a-SiO2 (4.1 OH/nm²), surface O atom (bonded to Si, and to Ti of the adsorbate; 0.5 Å below the adsorbate-free surface's top heavy atom; one of 2 alike) beside the adsorbed product of the step O-H* + O-TiBr3* → (O)2TiBr2* + HBr (earlier: TiBr4 binds at O-H and loses Br as HBr), θ = 0.69 nm⁻² by HSE06 ΔSCF on r2SCAN+rVV10 geometries (remark: its lab check passed, but had no case like this; one small patch, and a learned potential made the glass; the surface is metastable, as it has a lower form; the product may have lower forms) → O 1s core ionization energy (relative to the vacuum level of the surface with no adsorbate, calibrated using one experimental peak) 537.36 eV, ΔEB(O 1s) relative to the substrate line -0.81 eV
hydroxylated α-Al2O3(0001) surface with 15.3 bridging OH groups per nm², surface O atom (bonded to H and 2 Al, and to Al of the adsorbate; donating 2 H bonds to O; 0.2 Å above the adsorbate-free surface's top heavy atom) beside intact adsorbed Al(iBu)3, θ = 0.73 nm⁻² by HSE06 ΔSCF on r2SCAN+rVV10 geometries (remark: its lab check passed, but had no case like this) → O 1s core ionization energy (relative to the vacuum level of the surface with no adsorbate, calibrated using one experimental peak) 536.19 eV, ΔEB(O 1s) relative to the substrate line 2.04 eV